Calculated properties

titanium niobium tantalum carbide (TiNb4TaC6) (P1, triclinic), V_C^× defect (next to 4 Nb and 2 Ta), supercell size: 36 atoms by PBEsol → N(E) within ~0.4 eV of EF 0.337 states/eV per atom
calcium ruthenium boride (CaRuB) (P4/nmm, tetragonal), V_B^× defect, supercell size: 24 atoms by PBEsol → N(E) within ~0.4 eV of EF 0.734 states/eV per atom